Simulation summary

Formula & Space group & Theory & Mean electron mass [m_e] \\
\hline
Ba2CrMoO6 & I4/mmm & r²SCAN+U & 3.10 \\
Na2CeMnS4 & No. 74 & r²SCAN & 25.00 \\
Ta3O7F & Cmmm & r²SCAN & 0.62 \\
Y4N2S3 & C2/c & r²SCAN & 1.50 \\
LaY3Ti4O12 & No. 6 & r²SCAN+U & 3.00 \\
Ba2AgN & No. 160 & r²SCAN+rVV10 & 0.31 \\
RbTl2MoBr8 & No. 10 & r²SCAN+U+rVV10 & 1.90 \\
C11H12ClN3O & P-1 & r²SCAN+rVV10 & 3.30 \\
Hg4GeS6 & Cc & r²SCAN+rVV10 & 0.12 \\
Rb3Ca(AsO4)2 & No. 12 & r²SCAN & 4.70 \\
MgVSiO5 & No. 9 & r²SCAN+U & 3.10 \\
Ca3ThPu2N6 & No. 12 & r²SCAN & 5.70 \\
CuMg2TeO6 & No. 1 & r²SCAN & 16.00 \\
LaAc4N5 & No. 79 & r²SCAN & 0.34 \\
CsCN3O6 & P21/c & r²SCAN & 17.00 \\
Na3Pr2NdSe6 & C2/m & r²SCAN+rVV10 & 0.49 \\
potassium hexafluorohafnate & No. 15 & r²SCAN & 6.20 \\
FrPaO3 & No. 221 & r²SCAN & 16.00 \\
La(OH)Se & No. 11 & r²SCAN & 1.40 \\
CsAuSnS3 & No. 12 & r²SCAN+rVV10 & 0.48 \\
lanthanum yttrium oxide & No. 74 & r²SCAN & 0.99 \\
SrCaGe2O6 & No. 15 & r²SCAN & 0.45 \\
SrCoPuO5 & No. 15 & r²SCAN+U & 4.00 \\
K2ThP2 & No. 164 & r²SCAN+rVV10 & 0.88 \\
SrAgCdF6 & C2 & r²SCAN & 18.00 \\
KBe2PH2 & No. 63 & r²SCAN & 0.62 \\
PbAmF7 & P21 & r²SCAN & 0.98 \\
YO & P-3m1 & r²SCAN+rVV10 & 0.68 \\
C38H18O12S2 & No. 2 & r²SCAN+rVV10 & 3.90 \\
FrLaS2 & No. 194 & r²SCAN+rVV10 & 0.60 \\
SnS2O6F2 & No. 14 & r²SCAN+rVV10 & 1.30 \\
LiVI4 & P-1 & r²SCAN+U+rVV10 & 3.90 \\